Calculated properties

[optB88-vdW] BaMg₄Pd [Pmma, #51], neutral Ba-site vacancy, 24-atom cell, from the pure elements (remark: doubtful: it includes the strain energy of another functional's geometry): defect formation enthalpy ΔH_f = 2.02 eV
[vdW-DF-C09] (0001)-oriented Mg₂PdAl surface [P6₃/mmc, #194], 8.6 Å film: vacuum work function = 2.49 eV
[HSE06] (112̄0)-oriented Au₂AgZn surface [R3̄m, #166], 7.2 Å film: vacuum work function = 4.44 eV
[HSE06] NbB₂ [P3̄m1, #164], O atom occupying a B lattice site, 1 in 36 (remark: doubtful: it includes the strain energy of another functional's geometry): ΔE_sub = 1.33 eV